1. Fe₃H₄O₂F₈ [C2/m], neutral oxygen monovacancy (VO), supercell size: 34 atoms: r2SCAN+rVV10 (remark: not the ground state) DOS near E_F (about ±0.4 eV) 0.233 states/eV per atom, spin polarisation of the electronic states near the Fermi level -100 %, total spin magnetic moment of the cell 28 Bohr magnetons, maximum site-projected spin moment 4.075 Bohr magnetons
2. Ru2O5 [C2/m], (001) surface, 9.7 Å film: DFT-r2SCAN avg. NN distance r_NN 1.820 Å, film thickness measured between the outermost atomic centers 9.970 Å, closest atom–atom distance 1.672 Å
3. NbPdSi [Pnma], (010) surface, 3.7 Å slab: DFT-HSE06 DOS near E_F (about ±0.2 eV) 0.452 states/eV per atom
4. MgLa₃Al₂ [P3̄m1], strontium incorporated on the lanthanum sublattice (SrLa) (next to 4 Al and 4 Mg), sublattice concentration 1/18: DFT-HSE06 DOS near E_F (about ±0.4 eV) 0.557 states/eV per atom
5. Ta₂PdAl₃ [P6₃/mmc]: DFT-PBEsol lowest optical phonon frequency at Γ (imaginary shown as negative) 102.8 cm^-1
6. YSeO₃F [P2₁/c], hydrogen incorporated on the oxygen sublattice (HO) (3-fold site), sublattice concentration 1/12: evGW@r2SCAN calculated maximum bandgap in the neighbourhood of the Fermi energy 3.338 eV, calculated HOMO-LUMO energy gap ΔE_HL 3.338 eV
7. AuCu4Sn [F-43m], Ga substituting for Sn, 1 in 4: DFT-r2SCAN (remark: doubtful) substitution energy -0.03 eV
8. nickel bismuthide (NiBi) [Cmcm], (100) surface, 3.7 Å slab: MS-PBEl electron work function 4.23 eV
9. Na2SeS [P63mc]: DFT-HSE06 calculated band gap E_g 1.88 eV
10. Pb₂SnS₃, (100) slab, film thickness ~8 Å, {110}-oriented with respect to the parent cubic axes, Zn in place of the outermost Pb: r2SCAN+rVV10 calculated band gap E_g 0.86 eV
11. CuRhF6 [R-3], Bi substituting for Rh, 1 in 4: DFT-r2SCAN calculated maximum bandgap in the neighbourhood of the Fermi energy 0.899 eV, calculated HOMO-LUMO energy gap ΔE_HL 0.043 eV
12. YCo₄Sn₆ [I4̄2m], (001) surface, 9.3 Å slab: DFT-HSE06 (remark: doubtful: it includes the strain energy of another functional's geometry) surface energy 1.21 J m-2
13. SrPtCuGa₂ [P4/nmm]: DFT-r2SCAN DOS near E_F (about ±0.4 eV) 0.431 states/eV per atom
14. NbMoN [P3m1], (112̄0) surface, 7.7 Å slab: WC (remark: doubtful: it includes the strain energy of another functional's geometry) surface energy 2.65 J m-2
15. La₄PtNi₂Pd [Pmm2]: optB88-vdW DOS near E_F (about ±0.4 eV) 0.815 states/eV per atom
16. GaBP2 [P-4m2], neutral H interstitial, 32-atom cell: TASK total spin magnetic moment of the cell 1 Bohr magnetons, maximum site-projected spin moment 0.305 Bohr magnetons
17. HfZrTa₂Si₂, (100) slab, approximately 8 Å thick, with V on the outermost Ta sites: DFT-PBEsol DOS near E_F (about ±0.2 eV) 1.103 states/eV per atom
18. Fe₁₃Ge₃ [Pm3̄m], aluminum incorporated on the iron sublattice (AlFe) (site 2 of 4), sublattice concentration 1/26: MACE-MPA-0 (machine-learned potential) substitution energy -0.90 eV
19. Hf₄S [P2/c]: DFT-PBEsol enthalpy of formation -0.60 eV per atom
20. Nb₃W [R3̄m], neutral niobium monovacancy (VNb), supercell size: 32 atoms: DFT-r2SCAN average outward displacement of the defect's nearest neighbors -0.093 Å, largest displacement of a host atom 0.122 Å
21. AuBi2Sb [R-3m], neutral Bi vacancy, 28-atom cell, from the pure elements: DFT-PBEsol energy of formation 1.07 eV
22. Ta₈Zn [I4/mmm], (100) surface, 9.6 Å slab: vdW-DF2 (remark: doubtful: it includes the strain energy of another functional's geometry) surface energy 2.35 J m-2
23. Ba2FeNbO6 [P4/mmm], Ta substituting for Nb, 1 in 4: HSE12 (remark: not the ground state) total spin magnetic moment of the cell 20 Bohr magnetons, maximum site-projected spin moment 4.245 Bohr magnetons
24. Cd₄ZrTiO₈ [P222₁]: MACE-MPA-0 (machine-learned potential) Hill-averaged shear modulus G_H 38.83 GPa, VRH Young's modulus 105.7 GPa, highest Gamma-point phonon wavenumber of the calculated cell 635.7 cm^-1, energy of mixing ΔE_mix (reference states: Cd₂TiO₄ and Cd₂ZrO₄, both in space group P4322) 4.501 meV/atom, Poisson's ratio (Voigt–Reuss–Hill average) 0.361, speed of sound (longitudinal, polycrystalline) 5.452 km s⁻¹